{"compound": "Zr on AlGaN2(0001)", "method": "r²SCAN with HSE06 band edges", "remark": "this method failed its lab check", "n-type Schottky barrier height [eV]": 1.33, "p-type Schottky barrier height [eV]": 2.85}
{"compound": "YSi2 (11-20) [P6/mmm]/ZnAl2S4 (111) [Fd-3m] interface", "method": "r²SCAN+rVV10 with HSE06 band edges", "remark": "this method failed a lab check: a barrier's change between two metals on one substrate", "n-type Schottky barrier height [eV]": 1.39, "p-type Schottky barrier height [eV]": 2.02}
{"compound": "RhPb2 on ZnO(0001)", "method": "r²SCAN with HSE06 band edges", "remark": "this method failed its lab check", "n-type Schottky barrier height [eV]": -0.55, "p-type Schottky barrier height [eV]": 3.05}
{"compound": "Ag (001)/Sr-terminated SrZrO3 (010) (orthorhombic perovskite type)", "method": "r²SCAN+rVV10 with HSE06 band edges", "n-type Schottky barrier height [eV]": 2.45}
{"compound": "GaN (000-1)–ScP interface", "method": "r²SCAN with HSE06 band edges", "remark": "this method failed its lab check", "n-type Schottky barrier height [eV]": 0.10, "p-type Schottky barrier height [eV]": 3.05}
{"compound": "Fm-3m LaTe(100) on Pmc21 ScAlN2(010) [wurtzite (10-10)]", "method": "r²SCAN+rVV10 with HSE06 band edges", "remark": "this method failed a lab check: a barrier's change between two metals on one substrate", "n-type Schottky barrier height [eV]": 1.47, "p-type Schottky barrier height [eV]": 2.74}
{"compound": "AlAs (001)–Ti5Sn3 interface", "method": "r²SCAN with HSE06 band edges", "remark": "this method failed its lab check", "n-type Schottky barrier height [eV]": 0.89, "p-type Schottky barrier height [eV]": 1.10}
{"compound": "CdZnTe2 (001)–GdSi interface", "method": "r²SCAN with HSE06 band edges", "remark": "this method failed a lab check: a barrier's change between two contacts on one III–V crystal; this method failed a lab check: a barrier's change between two nitrides or other such compounds on Si or Ge; 4f levels left out", "n-type Schottky barrier height [eV]": 0.44, "p-type Schottky barrier height [eV]": 1.04}
{"compound": "I4/mmm In(001) on P21/c HfO2(11-1)", "method": "r²SCAN+rVV10 with HSE06 band edges", "remark": "this method failed a lab check: a barrier's change between two metals on one substrate", "n-type Schottky barrier height [eV]": 1.82, "p-type Schottky barrier height [eV]": 3.84}
{"compound": "Fm-3m TiC(100) on Fd-3m ZnGa2O4(100)", "method": "r²SCAN+rVV10 with HSE06 band edges", "remark": "this method failed a lab check: a barrier's change between two metals on one substrate", "n-type Schottky barrier height [eV]": 0.02, "p-type Schottky barrier height [eV]": 4.40}
{"compound": "GaN with a Ta2O5 overlayer", "method": "r²SCAN with hybrid band edges", "remark": "a learned potential made the glass; this method failed a lab check: barrier for electrons", "ΔE_c (Ta2O5 relative to GaN) [eV]": 1.355}
{"compound": "I4/mmm ZrH2(101) on F-43m BAs(111)B", "method": "r²SCAN+rVV10 with HSE06 band edges", "remark": "this method failed a lab check: a barrier's change between two metals on one substrate", "n-type Schottky barrier height [eV]": 0.97, "p-type Schottky barrier height [eV]": 0.79}
{"compound": "GaN with a Sr0.4Ca0.6O overlayer", "method": "r²SCAN with hybrid band edges", "remark": "a learned potential made the glass; this method failed a lab check: barrier for electrons", "ΔE_c (Sr0.4Ca0.6O relative to GaN) [eV]": 0.856}
{"compound": "InP (001)–MgB2 interface", "method": "r²SCAN with HSE06 band edges", "remark": "this method failed its lab check", "n-type Schottky barrier height [eV]": 0.08, "p-type Schottky barrier height [eV]": 1.25}
{"compound": "LaCu2 (10-10) [P6/mmm]/ScNiBi (110) [F-43m] interface", "method": "r²SCAN+rVV10 with HSE06 band edges", "remark": "this method failed a lab check: a barrier's change between two metals on one substrate", "n-type Schottky barrier height [eV]": 0.24, "p-type Schottky barrier height [eV]": -0.03}
{"compound": "ZnS (110)–PdTe interface", "method": "r²SCAN with HSE06 band edges", "remark": "this method failed its lab check", "n-type Schottky barrier height [eV]": 2.03, "p-type Schottky barrier height [eV]": 1.33}